1. Sr2MoAlO6 (Fm-3m, cubic), neutral vacancy on the Al sublattice (V(Al)), 40-atom cell, chemical potentials of the pure elements: GGA-PBEsol (remark: doubtful) defect formation energy 5.16 eV